Computed values

formula & system & functional & remark & adsorption energy E$_{ads}$ (negative = exothermic) [eV] \\
\hline
NMe3 adsorbed on amorphous SiO2 with 2.1 OSiMe3 and 2.1 OH per nm² & coverage 0.69 per nm², intact & r²SCAN+rVV10 & not checked against measurements; one small patch, and a learned potential made the glass; the surface is metastable, as it has a lower form & -0.43 \\